Within r²SCAN+rVV10, atomic N adsorbed on bare Ge(111), with adatoms and rest atoms (2×2) (coverage 0.60 per nm²) (remark: a bond of the surface opens) is found to have a shortest bond from adsorbate N to surface Ge of 1.71 Å.